{"formula": "W on Ga's site with added H near the interface of amorphous HfO2 on amorphous InGa3Zn2O8", "case": "5.8 Å into the amorphous InGa3Zn2O8 from interface 1", "xc": "r²SCAN", "remark": "one site in one model; includes a wider rearrangement of the stack; not checked against measurements", "binding energy versus interstitial H 4.9 Å into amorphous InGa3Zn2O8, positive if bound, p-type limit with EF at the a-InGa3Zn2O8 VBM [eV]": -0.27, "Eb (positive if bound) vs. interstitial H 4.9 Å into amorphous InGa3Zn2O8, EF at mid-gap of amorphous InGa3Zn2O8 [eV]": -0.27, "binding energy of H relative to interstitial H at 4.9 Å into the amorphous InGa3Zn2O8, positive for bound, EF at the a-InGa3Zn2O8 CBM [eV]": -0.27}